Simulation summary

formula  case  method  remark  ¹⁷O NMR quadrupolar coupling parameter C_Q [MHz]
amorphous InGaZnO4 with a low mass density of 4.75 g cm⁻³  O atom (bonded to 1 In, 1 Ga and 1 Zn; 2.64 Å from the defect) at an O vacancy holding one H (charge +1; as H on metal; the missing O was bonded to 2 Ga and 1 Zn; nearest metals Zn at 2.0 Å, Ga at 2.5 Å, Ga at 3.3 Å, In at 3.6 Å and In at 3.7 Å)  LAK on r²SCAN geometries  such values missed their lab check; a learned potential made the glass; includes a lasting rearrangement of the glass  5.03